First-principles data

## monoclinic hafnia, substitutional C on the O site (C_O), at the O site with 3 Hf neighbors (average distance 2.08 Å), spin moment 1 μB in the +5 charge state and 0 μB in the +4 charge state
HISS results
remark: it has rearranged away from the named sites; one charge is never the lowest (negative U); such values missed their lab check
E(q = +5, Req of q = +4) − E(q = +5, Req of q = +5): 2.86 eV
E(q = +4, Req of q = +5) − E(q = +4, Req of q = +4): 3.18 eV